Computed values

[harmonic transition-state theory on RPBE//rev-vdW-DF2] formation of N2* and O* from N2O* on the Ir(111) slab with Cp preadsorbed at a surface density of 1.9 nm⁻², A = 1.61 nm² (remark: the layer has a lower arrangement that the search missed; counts from the reactant's rearranged layer; the top may be too high, as its layer is in a higher form than the reactant's): log₁₀(k_−1/s⁻¹), reverse step, per site with θ = 1 for each reacting adsorbate, T = 300 °C = -3.7, decadic logarithm of the reactive sticking coefficient at 300 °C in the absence of blocking by the layer = -4.4
[HSE06] 4H-SiC (P63mc), B on C's site next to P on C's site, 4H polytype, charge +1, spin 1/2, on the quasi-cubic site of C and the quasi-cubic site of C, about C1 symmetry, nucleus: Si with 3 C at 1.88 to 1.89 Å and 1 B at 1.94 Å, 1.94 Å from the atom with the most spin, mean of 2 alike: site spin magnetisation (Voronoi-cell integration) = 0.004 electrons, s contribution to the site's PAW-sphere spin magnetisation = -0.002 electrons, spin-up minus spin-down p occupation in the atom's PAW sphere = -0.004 electrons, Nd↑ − Nd↓ in the atom's PAW sphere = 0.005 electrons
[DD-RSH-CAM] rhombohedral LaAlO3 (R-3c), As on La's site (remark: r2SCAN misplaces the host's 4f levels; the host's gap may be too wide): E(2+/0) - E_VBM = 1.79 eV, E_CBM - E(2+/0) = 4.62 eV, E(0/-) - E_VBM = 4.92 eV, E_CBM - E(0/-) = 1.50 eV, E(-/2-) - E_VBM = 5.30 eV, E_CBM - E(-/2-) = 1.12 eV
[RPBE + transition-state theory with a kT/h prefactor] •Ge≡O3 defect near the GeO2/Ge(001) interface, 3.7 Å into the amorphous GeO2 from interface 2, total charge 0, reaction: Ge-H + NH3 → Ge-NH2 + H2 (remark: one path at one site in one model; the bonds that change differ from those named; more than one step, with one saddle converged; the products have a lower arrangement; not checked against measurements): common logarithm of the zero-point-corrected back-reaction rate in s⁻¹ at 125 °C = -2.4, common logarithm of the zero-point-corrected back-reaction rate in s⁻¹ at 400 °C = 4.1
[rev-vdW-DF2] Zn_4 on OH-covered monoclinic HfO2(-111) (terminal OH: 2.3 nm⁻², bridging OH: 2.3 nm⁻²), prior to any reaction with the substrate (remark: the same calculation in r2SCAN+rVV10 missed its lab check): E(heaped or upright) − E(flat-lying) = -0.10 eV
[r²SCAN+rVV10//rev-vdW-DF2] reaction Ru(cymene)(tmm)* + O* → Ru(cyclo[C(C(CH3)2)CHCHC(CH3)CHCH])(tmm)* + OH* on Ru(0001) precovered with 5.0 O per nm², 1.59 nm² cell, cymene: p-cymene, tmm: trimethylenemethane (remark: the same calculation in rev-vdW-DF2 missed its lab check on clean surfaces' barriers): transition-state energy relative to the separately adsorbed reactants = 1.73 eV
[r²SCAN] Pt2Al3 (P-3m1), free-standing 0.63 nm thick (01-12) film, 9 atomic layers, 300 K, current along [2-1-10] (remark: not checked against measurements): Sharvin conductance per width GSh/W at a Fermi-level offset of -0.2 eV = 4.72 G₀/nm, Sharvin conductance per width GSh/W at a Fermi-level offset of -0.1 eV = 4.80 G₀/nm, Sharvin conductance per width GSh/W at a Fermi-level offset of +0.1 eV = 3.91 G₀/nm, Sharvin conductance per width GSh/W at a Fermi-level offset of +0.2 eV = 3.49 G₀/nm
[r²SCAN] RuSi (Pm-3m), in biaxial tension in (100), equal strains in the plane, free along its normal: strain energy at 0.8% biaxial strain = 2.9 meV per atom, strain energy at 2% biaxial strain = 17.8 meV per atom, strain energy at 4% biaxial strain = 68.3 meV per atom, strain energy at 6% biaxial strain = 146.7 meV per atom
[rev-vdW-DF2 with spin-orbit coupling] PtSSe/HfS2 heterobilayer (top/bottom) in AbC/AcB stacking, upper layer S-Pt-Se bottom to top, site letters run upward, cations lowercase and anions uppercase, layers constrained to equal in-plane lattice constants (remark: not checked against measurements): VB maximum position w.r.t. the vacuum above the slab (at 0.28 of the Γ→K segment) = -5.504 eV, fraction of the VBM state localized on layer 1 from the bottom = 16 %, fraction of the VBM state localized on layer 2 from the bottom = 84 %, conduction band minimum at M relative to the top vacuum level = -4.713 eV, projected weight of the lowest-energy conduction band state on layer 1 from the bottom = 99 %, projected weight of the lowest-energy conduction band state on layer 2 from the bottom = 1 %
[HISS] Cd1 Te1, Ni substitutional on Cd, spin magnetic moments of 2 and 1 μB in charge states 0 and -1, respectively (remark: such values missed their lab check): vertical luminescence energy for conduction-band electron capture, initial defect charge 0 = 0.51 eV, Franck-Condon photoionization energy for electron release from charge -1 = 0.85 eV, vertical luminescence energy for valence-band hole capture, initial defect charge -1 = 1.00 eV, E_abs for hole photoemission to the valence band from q = 0 (vertical) = 1.34 eV
[ωB97M-V/SMD//B3LYP-D4 with no outer waters] aqueous conversion of [Zr(C6H6NO6)(OH)(H2O)3] (dodecahedral, singlet, ligand bound by 1 amine N and 3 carboxyl O) to [Zr(C6H6NO6)(OH)(H2O)2] (capped octahedral, singlet, ligand bound by 1 amine N and 3 carboxyl O), balanced by liquid water; ligand, in any protonation state: nitrilotriacetate (remark: not checked against measurements): ΔG⦵ at 25 °C = 0.3 kJ mol⁻¹
[RPBE] Hf/Rh(111) (single adatom, B step, triangular microfacet) (remark: the same calculation in r2SCAN+rVV10 missed its lab check on barriers): hopping activation energy on the upper side of the step, on the terrace = 0.294 eV, barrier to adatom hopping along the ascending step edge, on the lower terrace side = 0.363 eV, descent saddle-point energy for the hop mechanism, relative to the upper-edge adsorption site = 1.011 eV, Ehrlich–Schwöbel barrier via hopping (saddle-point energy at the step minus that on the terrace) = 0.840 eV, energy barrier for an adatom at the upper step edge to descend by exchange with a step-edge atom = 0.248 eV, ESB for descent by exchange (descent transition state relative to terrace transition state) = 0.077 eV
[HSE06 (relaxed in HSE06) + transition-state theory with r²SCAN prefactors] oxygen vacancy in amorphous In–Ga–Zn–O (In:Ga:Zn = 4:1:1), model 1 (174 atoms/cell) (remark: a learned potential made the glass; not checked against measurements): diffusion activation energy of the defect (charge state +2, 100–400 °C) = 1.48 eV, log10 of the pre-exponential factor of the diffusion coefficient in cm²/s, q = +2, from 100 to 400 °C = -0.3
[PBEsol on r²SCAN geometries] B2 Zr1 (P6/mmm, #191), Li diffusing interstitially (remark: not checked against measurements): migration barrier within the (001) plane = 0.89 eV, activation energy for migration in three dimensions = 1.84 eV
[HSE06] extra Cl atom at an interstitial site near the amorphous HfO2/amorphous InGaZn4O7 interface, 3.2 Å into the amorphous InGaZn4O7 from interface 2, bonded to 3 Hf + 1 In + 1 Zn at charge +3, bonded to 2 Zn at charge -1 (remark: one site in one model): net spin polarization N↑ − N↓ in charge state +1 = 0.00 μ_B, shortest interatomic distance from the Cl atom to a bonded neighbour, O, charge state +1 = 1.667 Å, IAO charge of the Cl atom, charge state +1 = 0.20 e
[rev-vdW-DF2] Cu(CF3C(O)CC(CF3)O)(vtms) adsorbed on Al/Cu-terminated θ-CuAl2(101), vtms: vinyltrimethylsilane, SiC5H12 (remark: this method missed its lab check; a bond is so stretched that an adsorbate may be little more than its pieces): E_f relative to solid Cu and gas-phase CH4, SiH4, H2O, HF and H2 molecules = 11.17 eV
[r²SCAN on r²SCAN+rVV10 geometries] bare Pd(111) slab, O atom (bonded to C; O-C 1.17 Å; one of 2 alike) of intact adsorbed Mo(CO)6, coverage 0.95 × 10¹⁴ cm⁻² (remark: at best metastable, as a reacted form is lower): ground-state partial charge on O from Bader analysis = -1.14 e, Q_Bader of O (final state, incl. core-hole charge) = -0.74 e, Bader electrons gained by the adsorbate upon core-hole creation (overestimates the charge transfer) = 0.84, difference between the highest and lowest initial-state O 1s shifts of like atoms = 0.18 eV
[r²SCAN+rVV10] single Ti adatom on free-standing pristine monolayer 1H-WSe2 under 2% biaxial tensile strain (remark: not checked against measurements; assumes that the spin changes freely; at its deepest site the atom has taken the place of one W, which it pushed off): Eb for penetration through the sheet, from the most stable site = 1.73 eV
[r²SCAN on r²SCAN+rVV10 geometries] hydroxylated (111) surface of bixbyite-type Y2O3 with a bridging OH coverage of 3.1 nm⁻², surface O atom (bonded to 3 Y, and to Hf of the adsorbate; 0.6 Å below the adsorbate-free surface's top heavy atom; one of 3 alike) beside reacted HfCl4 (split into Cl3Hf (on O and Y) and Cl (on Y)), coverage 0.52 × 10¹⁴ cm⁻² (remark: other products may be lower): ground-state partial charge on O from Bader analysis = -1.40 e, Q_Bader of O (final state, incl. core-hole charge) = -0.84 e, difference between the highest and lowest initial-state O 1s shifts of like atoms = 0.18 eV
[r²SCAN+rVV10] initially unpassivated ZrN(100) with sulfur adsorbed to an areal density of 19.1 atoms/nm², cell area 0.84 nm² (remark: a rebuilt layer, which a real surface needn't reach; the slab may be too thin): work function (WF) = 6.22 eV, work-function difference, modified minus unmodified surface = 3.94 eV
[r²SCAN] interstitial Co in amorphous Nb2O5, total cell charge 0, mean over cells of the lowest-energy site (remark: a learned potential made the glass; charge or spin leaves the guest in some cells): net atomic charge of Co from Bader analysis = 0.93 e, M_tot = 1 μ_B
[HSE06] Si DB with N_2O backbonding near the Si4O5N2/Si(001) interface, 1.9 Å into the amorphous Si4O5N2 from interface 1, total charge 0, reaction: Si-Cl + H2O → Si-OH + HCl (remark: one path at one site in one model; not checked against measurements): IS energy vs. isolated neutral passivated site + H2O(g) = -0.16 eV, final-state energy relative to the isolated neutral passivated site and gas-phase H2O = -0.49 eV
[r²SCAN] interstitial Ag in a-SiCN:H with 39 at.% H, total cell charge 0, mean over cells of the lowest-energy site (remark: this method missed its lab check; the glass is a bond-switching model): NN distance around Ag = 2.31 Å
[r²SCAN+rVV10] glassy Si4O5N2, reaction Si-O + HBr → Si-Br + H-O of one molecule with one Si-O bond, attack on Si bonded to 3 O and 1 N, cleaving one typical 1.66 Å bond to O that bridges 2 Si at 93° (remark: this method missed its lab check on reaction energies; a learned potential made the glass; the attacked bond doesn't fully break): ΔGr (T = 25 °C, pi = 1 bar for every gas) = 1.84 eV, ΔGr (T = 400 °C, pi = 1 bar for every gas) = 2.42 eV, ΔGr (T = 900 °C, pi = 1 bar for every gas) = 3.16 eV
[HSE06 on r²SCAN geometries] amorphous oxide with a metal composition of In:Ga:Zn = 1:2:1, O atom (bonded to 1 In and 2 Ga; 2.73 Å from the defect) at interstitial H (charge -1; as H on metal; nearest metals Zn at 1.6 Å, Ga at 1.8 Å, Ga at 2.6 Å, Ga at 3.2 Å and In at 3.2 Å) (remark: such values missed their lab check; a learned potential made the glass; usually not the lowest form at this charge; includes a lasting rearrangement of the glass): ¹⁷O quadrupolar coupling constant C_Q = 4.96 MHz
[HSE06] monoclinic ZrO2, complex formed by a missing O atom and a Nb substitutional on Zr, ground-state configuration in each charge state (remark: the supercell may bias an open shell's anisotropy; not checked against measurements): (0/-1) charge transition level above the VBM at -1.5% hydrostatic volume change = 4.641 eV, (0/-1) charge transition level above the VBM at +1.5% hydrostatic volume change = 4.544 eV, CTL (0/-1) referenced to the valence band edge, -2% in-plane biaxial strain on (001) = 4.763 eV, CTL (0/-1) referenced to the valence band edge, +2% in-plane biaxial strain on (001) = 4.449 eV, CTL (0/-1) referenced to the valence band edge at -1% strain, uniaxial loading along [100] = 4.630 eV, CTL (0/-1) referenced to the valence band edge at +1% strain, uniaxial loading along [100] = 4.536 eV
[HSE06-D3(BJ)//r²SCAN+rVV10 with a ωB97M-V cluster correction] amorphous SiO2 surface with 1.4 free OH/nm², etch step (*O)3Si(OH) + H2O(g) → (*O)2Si(OH)2 + *OH (H2O breaking the Si-O back bond, with a neighbouring group of the surface as the proton's relay), at the silicon atom originally bound to oxygen at 1.62, 1.64, 1.64 and 1.66 Å, with the 1.64 Å bond being cleaved, 1.45 nm² slab model (remark: r2SCAN+rVV10 missed its lab check on barriers; a higher saddle may lie on the way; one patch of a glass that a learned potential made; one site of one small amorphous model; other bonds change too; the barrier may be largely the molecule's release from another site; the surface is metastable, as it has a lower form): activation energy from the adsorbed state = 2.26 eV, ΔETS vs. isolated reactants = 1.22 eV, backward barrier = 2.20 eV
[CCSD(T) with measured sublimation enthalpies and rev-vdW-DF2's formation energy of the solid] reaction TaH3Cp2(g) + 2 SiCl4(g) + 25/6 H2(g) → TaSi2(s) + 10/3 CH3CCH(g) + 8 HCl(g): heat of reaction at 298 K (ΔH) = 9.17 eV
[PBEsol on HSE06 geometries] sapphire (Al2O3), complex formed by a F substitutional on O and a Ca substitutional on Al, charge +1, spin 1/2, about C1 symmetry, nucleus: Al with 6 O at 1.80 to 2.03 Å, 2.0 Å from the atom with the most spin (remark: the isotropic part lacks core polarization): isotropic hyperfine parameter a for ²⁷Al = -11.5 MHz, axial part b of the aluminum-27 hyperfine interaction (A∥ = A_iso + 2b) = -0.57 MHz
[DD-PBE0 on HSE06 geometries] Ge, P–vacancy pair, at the measured lattice, charge -2, spin 1/2, about Cs symmetry, nucleus: Ge with 3 Ge at 2.48 to 2.53 Å, with the most spin, mean of 2 alike (remark: probably depends on the cell's size; sensitive to the k-mesh): site spin magnetisation (Voronoi-cell integration) = 0.133 electrons
[r²SCAN+rVV10] single adatom of Co on Cu(100) with one quarter of its top-layer sites taken by Pt (remark: the added element's arrangement is assumed): energy change on exchange with a top-layer atom = -0.183 eV
[r²SCAN ΔSCF on r²SCAN+rVV10 geometries] β-Si3N4(0001) termination carrying 6.0 OH + 6.0 NH per nm², C atom (in C10H31N5Ta, which has no bond to the surface; bonded to 3 H and N; one of 10 alike) of reacted Ta(NMe2)5 (turned into C10H31N5Ta (with H from the slab, with no bond to the surface)), coverage 0.67 × 10¹⁴ cm⁻² (remark: not checked against measurements; the surface is metastable, as it has a lower form; other products may be lower): core-level C 1s binding-energy shift relative to C bonded to 3 H and N in gaseous Ta(NMe2)5 = 1.21 eV, initial-state part of the C 1s shift (relative to C bonded to 3 H and N in gaseous Ta(NMe2)5) = 1.76 eV, final-state (screening) part of the C 1s shift (relative to C bonded to 3 H and N in gaseous Ta(NMe2)5) = -0.55 eV